Calculated properties

rev-vdW-DF2 gives the band of the bend of OH bonded to Si (the highest in wavenumber of 3 such; one mode per cell) at the reacting site after the step O-SiH2I* + H2O → O-SiH2(OH)* + HI (earlier: SiH2I2 binds at O-H and loses I as HI) on SiO2(101) (α-cristobalite, 4.9 single silanols/nm²) (cell area 1.6 nm²) (remark: such values missed their lab check in r2SCAN+rVV10; the product may have lower forms) a ν̃_harm of 1107 1/cm. RPBE at r2SCAN's lattice predicts that a pair made of substitutional C and the N interstitial in c-silicon (charge +1, Cs symmetry, local vibrational mode: the highest of 5, mainly a stretch of Si-N) has a harmonic wavenumber for a supercell of 64 lattice sites with single-k-point sampling of 856 1/cm.